near-interface Si DB (back bonds to 2 Si + 1 Ge) in nitrided SiO₂/strained Si₀.₇₅Ge₀.₂₅(110) (lattice-matched to Si), 0.6 Å into the Si0.75Ge0.25 from interface 1, total charge 0, reaction: Si• + H2 → Si-H + H; RPBE (remark: one path at one site in one model; the same calculation in HSE06 missed its lab check); reaction energy from separated reactants to separated products: 1.32 eV
Si_2O≡Si dangling bond near the Si(001)/Al₂O₃ interface, 0.6 Å into the Si from interface 1, the upper (001) face of Si against Al2O3, total charge 0, reaction: Si-H + HCl → Si-Cl + H2; r²SCAN+rVV10 (remark: one path at one site in one model; not checked against measurements); reaction energy from separated reactants to separated products: -0.45 eV